DFT results

| crystal | symmetry | functional | result | lab value |
|---|---|---|---|---|
| Hf5Tl2B8 | P-6m2 | r2SCAN meta-GGA | ρ_calc 12.18 g/cc; cohesive energy E_c 6.52 eV/atom; DOS(E_F) 0.309 per eV per atom | - |
| Cu2HgSiTe3Se | Cm | r2SCAN+rVV10 | ρ_calc 6.49 g/cc; energy relative to competing phases 23 meV atom⁻¹; cohesive energy E_c 3.18 eV/atom | - |
| Pd3PtB2 | Pm | r2SCAN meta-GGA | ρ_calc 11.57 g/cc; energy relative to competing phases -5 meV atom⁻¹; cohesive energy E_c 5.36 eV/atom; DOS(E_F) 0.27 per eV per atom | - |
| Cs4PtSn9 | P4/nmm | r2SCAN+rVV10 | ρ_calc 4.90 g/cc; energy relative to competing phases 51 meV atom⁻¹; cohesive energy E_c 3.21 eV/atom | - |
| Sr12GdBi10Cu12ScS36 | Pm | r2SCAN meta-GGA | ρ_calc 5.38 g/cc; energy relative to competing phases 14 meV atom⁻¹; cohesive energy E_c 4.05 eV/atom | - |
| Zn2FeRu(P2O7)2 | P-1 | r2SCAN+D4 | ρ_calc 4.36 g/cc; energy relative to competing phases 72 meV atom⁻¹ | - |
| Tm3Al5O12 garnet | - | r2SCAN meta-GGA | ρ_calc 6.58 g/cc; energy relative to competing phases -21 meV atom⁻¹ | density 6.476 g/cm³ (garnet) |
| Sc2Co21B6 | Fm-3m | r2SCAN meta-GGA | ρ_calc 7.93 g/cc; energy relative to competing phases 43 meV atom⁻¹; cohesive energy E_c 5.17 eV/atom; DOS(E_F) 0.85 per eV per atom | - |